Calculated properties

DD-r2SCANH predicts that a neutral rubidium-site vacancy (10-fold site) in orthorhombic Rb2P3 (space group #69) (calculated in a cell of 30 atoms) has a calculated widest gap near the Fermi level of 0.903 eV, a calculated gap between filled and empty levels of 0.643 eV, a net spin moment of the cell of 1 μB and a largest spin moment on one atom of 0.111 μB.

DFT-HSE06 gives manganese incorporated on the silicon sublattice in trigonal Ge2Si (space group #157) (1 of 12 replaced) a largest spin moment on one atom of 3.842 μB.

optB88-vdW predicts that a neutral selenium-site vacancy (site 1 of 5) in monoclinic Sc2Ge2Se5 (space group #8) (calculated in a cell of 36 atoms) has a calculated widest gap near the Fermi level of 0.328 eV and a calculated gap between filled and empty levels of 0.183 eV.

DFT-PBEsol gives monoclinic CoPt (space group #11) a lattice constant a of 2.657 Å, a lattice constant b of 4.016 Å, a lattice constant c of 5.031 Å, a density of 16.29 g/cm³, a mean distance to the nearest neighbour of 2.474 Å and a mean distance from Pt to its 13 nearest neighbours of 2.700 Å. In experiments on CoPt (P4/mmm), the density is 15.5 g/cm³ (equiatomic permanent-magnet alloy).

DFT-r2SCAN predicts that boron incorporated on the copper sublattice in cubic Cu3AsS4 (space group #215) (1 of 12 replaced) has a density of states within about 0.4 eV of the Fermi level of 0.350 states/eV per atom.

MACE-MPA-0 (machine-learned potential) gives HfTi3Bi2P2 (space group P3m1) a lowest optical phonon at the zone centre (negative if imaginary) of 63.25 cm⁻¹.

DFT-HSE06 gives iridium incorporated on the cobalt sublattice in hexagonal WCo (space group #194) (1 of 18 replaced) a density of states within about 0.4 eV of the Fermi level of 0.549 states/eV per atom.

DFT-PBEsol gives a (010) thin film of Cu5Sb (~8 Å thick, outermost Sb replaced by Pb) a mean distance to the nearest neighbour of 2.500 Å, a height between the outermost atoms of 6.793 Å and a distance from a replaced site to the nearest atom of the rest of the film of 2.720 Å.

HISS predicts that a neutral Se vacancy (site 1 of 5) in a sheet of TiSn4S5Se5 (30-atom cell) has an electron affinity of 5.05 eV.

MACE-MPA-0 (machine-learned potential) predicts that the triclinic Ta8Nb5(100) surface (space group #2) (thickness t = 10.5 Å) has a surface energy of 2.35 J/m².

DFT-HSE06 predicts that the (11-20) surface of MgTiN2 (space group R-3m) (7.5 Å film) has an electron affinity of 3.02 eV.

SOGGA11 predicts that orthorhombic Cu2In3Ga3P4S4 (space group #23) has a formation energy of -0.32 eV per atom.

r2SCAN+D3(BJ)+SOC predicts that the (11-20) surface of NaCd4P3 (space group R-3m) (10.8 Å film) (remark: doubtful: it includes the strain energy of another functional's geometry) has a surface energy of 0.79 J/m².

HSE06+D3 predicts that a free-standing 2D crystal of CdI2-type SiS2 (layer count 2) has a calculated band gap of 2.28 eV.

DFT (LDA) gives a neutral strontium-site vacancy in tetragonal SrY3Zn4 (space group #123) (relative to the pure elements, supercell of 32 atoms) (remark: doubtful: it includes the strain energy of another functional's geometry) a formation energy of 2.66 eV.

DFT-HSE06 predicts that triclinic In2Al5GeSb6 (space group #1) (near configuration) (remark: doubtful) has a calculated widest gap near the Fermi level of 0.960 eV and a net spin moment of the cell of 0.000 μB.

MACE-MPA-0 (machine-learned potential) gives antimony incorporated on the silicon sublattice in anticotunnite Mg2Si (1 of 16 replaced) a substitution energy of -0.55 eV.

r2SCAN+D3(BJ)-ATM predicts that a neutral nitrogen interstitial in tetragonal Ca3Pd2 (space group #127) (calculated in a cell of 30 atoms) has a density of states within about 0.4 eV of the Fermi level of 0.370 states/eV per atom.

r2SCAN+D3(BJ) predicts that the (110) surface of Pd7Al3 (space group C2/m) (3.9 Å film) (remark: doubtful: it includes the strain energy of another functional's geometry) has a surface energy of 2.07 J/m².

HISS gives the (010) surface of Pb5S2SeTe2 (space group C2/m) (6.5 Å film) a calculated band gap of 0.70 eV.

DFT-r2SCAN predicts that orthorhombic HfZr7Au8In4 (space group #38) has a volume of 20.3 Å³ per atom.

r2SCAN+D3(BJ) gives NbVO5 (space group P21/m) a formation energy of -2.64 eV per atom.

DFT-HSE06 gives Au substituting for Ag (site 1 of 2) in Ag2CuAsS4 (space group I-4) (1 in 8) (remark: doubtful) a calculated widest gap near the Fermi level of 1.404 eV.

DFT-HSE06 predicts that the tetragonal NiCuAl2(110) surface (space group #123) (thickness t = 4.1 Å) has a density of states within about 0.2 eV of the Fermi level of 0.215 states/eV per atom.